compound	symmetry	method	remark	energy of mixing ΔE$_{mix}$ (reference states: Hg$_{2}$MgO$_{3}$ and Cd$_{2}$MgO$_{3}$, both in space group Cmc21) [meV per atom]
monoclinic CdHgMgO$_{3}$	Cc, #9	MS0	doubtful: it includes the strain energy of another functional's geometry	-4.184